Calculated properties

AlLiTe2 in I-42d, #122, (101) slab by band alignment (HSE06, as a correction to r²SCAN+rVV10) (remark: from the mean of two faces 0.9 eV apart; about 0.3 eV more on a face of like energy) → band-edge overpotential for oxygen evolution χ(O₂) at pH 7 (HSE06) 0.60 eV, HSE06 limiting driving force for water splitting at pH 7 on the most stable surface 0.60 eV
NaK2BP2 in C2/m, #12, (10-1) slab by band alignment (HSE06, as a correction to r²SCAN+rVV10) (remark: about 0.6 eV less on a face of like energy) → band-edge overpotential for oxygen evolution χ(O₂) at pH 7 (HSE06) -1.75 eV, HSE06 limiting driving force for water splitting at pH 7 on the most stable surface -1.75 eV
Ba2CaTi3O9 in P4/mmm, (001) surface by band alignment (HSE06, as a correction to r²SCAN+rVV10) (remark: from the mean of two faces 3.3 eV apart; about 1.8 eV more on a face of like energy; the crystal distorts in a learned potential) → band-edge overpotential for oxygen evolution χ(O₂) at pH 7 (HSE06) -0.07 eV